Formula	Symmetry	Functional	Volume [Å³/atom]
TaVO4F2	P1	r²SCAN	15.3
tetragonal BaCaSn2Sb4	P4/mcc	r²SCAN	31.7
trigonal Na2HfF6	P-31m	r²SCAN	13.7
orthorhombic MgFeVO4	Imma	HSE06	10.6